DFT results

amorphous InGaZnO4 (cooled at 270 K/ps), O atom (of a hydroxyl; neighbours In at 2.19 Å (which has 6 O), In at 2.19 Å (6 O), In at 2.42 Å (3 O); H at 0.983 Å; 0.98 Å from the defect) at interstitial H (charge -1; as a hydroxyl; nearest metals In at 2.6 Å, In at 2.7 Å, Ga at 2.8 Å, In at 2.8 Å and In at 3.0 Å) by LAK on r2SCAN geometries (remark: such values missed their lab check; a learned potential made the glass; metals trap two of the electrons, and in HSE06 such forms are almost never as stable as charge +1; includes a lasting rearrangement of the glass) => ¹⁷O quadrupole coupling constant (C_Q) -5.93 MHz, electric field gradient asymmetry parameter 0.71